{"compound": "GaRh₄HfMg₂", "space_group": "P4/mmm, #123", "method": "r2SCAN", "σ_abs/V for a small spherical nanoparticle in water at λ = 400–700 nm [μm²/μm³]": 16, "σ_abs/V for a small spherical nanoparticle in water at λ = 700–1350 nm [μm²/μm³]": 5.5}
{"compound": "AuZr₃Hf₃Sb₂", "space_group": "P6̄2m, #189", "method": "r2SCAN", "σ_abs/V for a small spherical nanoparticle in water at λ = 400–700 nm [μm²/μm³]": 15, "σ_abs/V for a small spherical nanoparticle in water at λ = 700–1350 nm [μm²/μm³]": 4.3}
{"compound": "AuIrSc₂", "space_group": "P4/mmm, #123", "method": "r2SCAN", "σ_abs/V for a small spherical nanoparticle in water at λ = 400–700 nm [μm²/μm³]": 23, "σ_abs/V for a small spherical nanoparticle in water at λ = 700–1350 nm [μm²/μm³]": 6.4}
{"compound": "InZnIrLa₂", "space_group": "P2₁/m, #11", "method": "r2SCAN", "σ_abs/V for a small spherical nanoparticle in water at λ = 400–700 nm [μm²/μm³]": 17, "σ_abs/V for a small spherical nanoparticle in water at λ = 700–1350 nm [μm²/μm³]": 5.6}
{"compound": "AlCrIr₂", "space_group": "I4/mmm, #139", "method": "r2SCAN", "σ_abs/V for a small spherical nanoparticle in water at λ = 400–700 nm [μm²/μm³]": 9.2, "σ_abs/V for a small spherical nanoparticle in water at λ = 700–1350 nm [μm²/μm³]": 2.9}
{"compound": "Sn₃Rh₅", "space_group": "Pbam, #55", "method": "r2SCAN", "σ_abs/V for a small spherical nanoparticle in water at λ = 400–700 nm [μm²/μm³]": 17, "σ_abs/V for a small spherical nanoparticle in water at λ = 700–1350 nm [μm²/μm³]": 3.2}
{"compound": "Bi₄In₃Ba", "space_group": "C2/m, #12", "method": "r2SCAN+rVV10", "σ_abs/V for a small spherical nanoparticle in water at λ = 400–700 nm [μm²/μm³]": 13, "σ_abs/V for a small spherical nanoparticle in water at λ = 700–1350 nm [μm²/μm³]": 3.5}
{"compound": "La3Ni2Rh2Ge4", "space_group": "Immm", "method": "r2SCAN", "σ_abs/V for a small spherical nanoparticle in water at λ = 400–700 nm [μm²/μm³]": 19, "σ_abs/V for a small spherical nanoparticle in water at λ = 700–1350 nm [μm²/μm³]": 6.7}
{"compound": "BaPd2Sn", "space_group": "Pmmn", "method": "r2SCAN", "σ_abs/V for a small spherical nanoparticle in water at λ = 400–700 nm [μm²/μm³]": 31, "σ_abs/V for a small spherical nanoparticle in water at λ = 700–1350 nm [μm²/μm³]": 4.9}
{"compound": "GaRh₃", "space_group": "Imm2, #44", "method": "r2SCAN", "σ_abs/V for a small spherical nanoparticle in water at λ = 400–700 nm [μm²/μm³]": 11, "σ_abs/V for a small spherical nanoparticle in water at λ = 700–1350 nm [μm²/μm³]": 2.9}
{"compound": "WHfSi", "space_group": "Pnma, #62", "method": "r2SCAN", "σ_abs/V for a small spherical nanoparticle in water at λ = 400–700 nm [μm²/μm³]": 12, "σ_abs/V for a small spherical nanoparticle in water at λ = 700–1350 nm [μm²/μm³]": 5.2}
{"compound": "Ag₃Ca₂", "space_group": "R3̄m, #166", "method": "r2SCAN", "σ_abs/V for a small spherical nanoparticle in water at λ = 400–700 nm [μm²/μm³]": 38, "σ_abs/V for a small spherical nanoparticle in water at λ = 700–1350 nm [μm²/μm³]": 4.4}
{"compound": "ZrBiS₂", "space_group": "R3̄m, #166", "method": "r2SCAN", "σ_abs/V for a small spherical nanoparticle in water at λ = 400–700 nm [μm²/μm³]": 25, "σ_abs/V for a small spherical nanoparticle in water at λ = 700–1350 nm [μm²/μm³]": 9.7}
{"compound": "LaPtZn4", "space_group": "Pmma", "method": "r2SCAN", "σ_abs/V for a small spherical nanoparticle in water at λ = 400–700 nm [μm²/μm³]": 20, "σ_abs/V for a small spherical nanoparticle in water at λ = 700–1350 nm [μm²/μm³]": 6.0}
{"compound": "Ni₄Ca₃B₄N₃", "space_group": "I4/mmm, #139", "method": "r2SCAN", "σ_abs/V for a small spherical nanoparticle in water at λ = 400–700 nm [μm²/μm³]": 23, "σ_abs/V for a small spherical nanoparticle in water at λ = 700–1350 nm [μm²/μm³]": 7.4}
{"compound": "ZnCoLa₃", "space_group": "C2/m, #12", "method": "r2SCAN", "σ_abs/V for a small spherical nanoparticle in water at λ = 400–700 nm [μm²/μm³]": 16, "σ_abs/V for a small spherical nanoparticle in water at λ = 700–1350 nm [μm²/μm³]": 4.4}